{"compound": "Mn2Pb2O5", "space_group": "#62", "method": "r²SCAN+U shifted to the HSE06 gap", "calculated absorption edge offset above E_g [eV]": 0.20, "E_onset (direct absorption, α = 10/μm) [eV]": 2.52, "absorption coefficient at 589 nm from direct transitions [per μm]": 3.9, "η_max of an ideal 0.5 μm thick solar cell (direct transitions only) [%]": 23.7}
{"compound": "Rb3Cs3Te2Se4", "space_group": "#189", "method": "r²SCAN+rVV10 shifted to the HSE06 gap", "calculated absorption edge offset above E_g [eV]": 1.89, "E_onset (direct absorption, α = 10/μm) [eV]": 3.37, "absorption coefficient at 589 nm from direct transitions [per μm]": 0.50, "η_max of an ideal 0.5 μm thick solar cell (direct transitions only) [%]": 7.4}
{"compound": "Na3Np3ZrS8", "space_group": "R-3m", "method": "r²SCAN shifted to the HSE06 gap", "calculated absorption edge offset above E_g [eV]": 0.28, "E_onset (direct absorption, α = 10/μm) [eV]": 1.61, "absorption coefficient at 589 nm from direct transitions [per μm]": 18, "η_max of an ideal 0.5 μm thick solar cell (direct transitions only) [%]": 27.2}
{"compound": "BaSiF", "space_group": "R-3m", "method": "r²SCAN shifted to the HSE06 gap", "calculated absorption edge offset above E_g [eV]": 0.79, "E_onset (direct absorption, α = 10/μm) [eV]": 1.61, "absorption coefficient at 589 nm from direct transitions [per μm]": 13, "η_max of an ideal 0.5 μm thick solar cell (direct transitions only) [%]": 5.9}